[WC] Ba7PbSi4O16 [Pm] (remark: doubtful: it includes the strain energy of another functional's geometry): energy of mixing ΔE_mix (reference states: Ba2SiO4 and Pb2SiO4, both in space group Pnma) = -2.007 meV per atom
[PBEsol] Ba3Pb5Si4O16 [Pm] (remark: doubtful: the cell and its end members may not have kept one structure): energy of mixing ΔE_mix (reference states: Ba2SiO4 and Pb2SiO4, both in space group Pnma) = -15.89 meV per atom